Relaxed structures from a DFT study of the aqueous cleavage of the Sn-O bond of SnF3-OSi(OH)3 (a cluster model of a silicate of Sn) by HCl; 3 further explicit waters, its parts already together

They can include metastable forms and fragments. Learned potentials proposed many of the starting structures.

The reactants' complex (1 Cl, 3 F, 10 H, 7 O, 1 Si and 1 Sn atoms, singlet), relaxed in B3LYP-D4 in a continuum of water:
23
pbc="F F F"
O -1.435 -1.131 -1.535
Si 0.013 -0.391 -1.847
O 0.001 0.287 -3.327
O 1.273 -1.45 -1.821
O 0.247 0.616 -0.624
Sn 1.229 0.701 1.115
F 2.332 2.22 0.494
F 0.105 -0.804 1.87
F 2.246 0.666 2.807
Cl -3.115 1.786 1.42
O -2.264 -0.997 0.922
O 2.65 -0.735 0.33
O -0.189 2.041 1.982
H -1.853 -1.723 -2.181
H -0.757 0.822 -3.609
H 1.432 -2.093 -2.528
H 2.958 -1.428 0.941
H -2.049 -1.087 -0.068
H -1.368 -1.012 1.383
H -2.632 -0.052 1.071
H 2.31 -1.183 -0.495
H 0.039 2.988 1.949
H -1.175 1.96 1.751

The products' complex (1 Cl, 3 F, 10 H, 7 O, 1 Si and 1 Sn atoms, singlet), relaxed in B3LYP-D4 in a continuum of water:
23
pbc="F F F"
O 1.206 2.354 1.965
Si 2.064 0.982 1.745
O 3.548 1.173 2.381
O 2.23 0.656 0.131
O 1.342 -0.33 2.383
Sn -1.884 0.401 -0.227
F -2.472 1.245 -1.917
F -1.063 2.082 0.488
F -1.095 -0.648 1.294
Cl -3.979 0.667 0.863
O -0.41 -2.187 -2.573
O -2.495 -1.493 -1.107
O -0.015 0.117 -1.25
H 0.336 2.387 1.509
H 3.65 1.546 3.27
H 2.694 1.305 -0.423
H -2.783 -2.178 -0.476
H 0.087 -2.993 -2.357
H -0.489 -2.175 -3.542
H 0.433 -0.533 2.067
H -1.801 -1.915 -1.699
H 0.835 0.254 -0.743
H 0.06 -0.719 -1.783

An intermediate (1 Cl, 3 F, 10 H, 7 O, 1 Si and 1 Sn atoms, singlet), relaxed in B3LYP-D4 in a continuum of water:
23
pbc="F F F"
O 0.02 -1.761 1.45
Si -0.165 -0.164 1.846
O 0.536 0.144 3.287
O -1.751 0.254 2.001
O 0.41 0.668 0.61
Sn -0.221 1.653 -1.033
F -1.063 2.477 -2.636
F 1.49 1.262 -2.017
F -0.978 -0.104 -1.746
Cl 0.517 3.788 -0.229
O 0.364 -2.179 -1.116
O 2.601 -1.153 -1.634
O -2.179 1.903 -0.045
H -0.184 -2.462 2.088
H 1.439 -0.166 3.458
H -2.301 -0.059 2.735
H 2.306 -0.232 -1.831
H 1.331 -1.836 -1.335
H -0.237 -1.439 -1.446
H 0.264 -2.156 -0.113
H 3.012 -1.48 -2.45
H -2.955 1.722 -0.605
H -2.255 1.319 0.76

An intermediate (1 Cl, 3 F, 10 H, 7 O, 1 Si and 1 Sn atoms, singlet), relaxed in B3LYP-D4 in a continuum of water:
23
pbc="F F F"
O -0.066 -1.981 -1.206
Si 0.933 -1.703 0.057
O 0.538 -2.443 1.442
O 2.428 -2.135 -0.401
O 0.794 -0.057 0.283
Sn -0.235 1.141 1.763
F 0.531 2.719 0.822
F -1.113 -0.565 2.363
F -1.41 2.235 2.922
Cl 1.562 0.931 3.31
O -1.312 0.354 -2.076
O 1.188 1.465 -1.639
O -1.807 1.277 0.3
H -0.09 -2.847 -1.643
H -0.165 -2.01 1.972
H 3.143 -2.175 0.254
H 1.033 0.568 -0.555
H -2.05 0.316 -2.704
H -1.001 -0.57 -1.947
H 0.33 1.312 -2.093
H 1.084 2.32 -1.182
H -1.642 0.906 -0.635
H -2.673 0.942 0.593

The reactants' complex (1 Cl, 3 F, 10 H, 7 O, 1 Si and 1 Sn atoms, singlet), relaxed in B3LYP-D4 in a continuum of water:
23
pbc="F F F"
O -0.179 -1.948 -1.697
Si -1.132 -1.833 -0.394
O -0.586 -2.646 0.918
O -2.603 -2.25 -0.909
O -1.138 -0.274 0.23
Sn 0.53 0.788 1.128
F 1.619 -0.291 -0.131
F -0.765 1.651 2.322
F 2.106 1.63 1.937
Cl -2.656 1.793 -1.084
O 1.879 2.407 -2.214
O 0.587 -0.86 2.508
O 0.227 2.316 -0.271
H 0.705 -1.549 -1.612
H -0.28 -3.565 0.849
H -3.335 -2.376 -0.284
H 1.466 -1.078 2.87
H 2.531 3.117 -2.098
H 2.402 1.588 -2.239
H -0.702 2.317 -0.651
H 0.217 -1.692 2.098
H 0.896 2.351 -1.056
H -1.788 0.406 -0.219
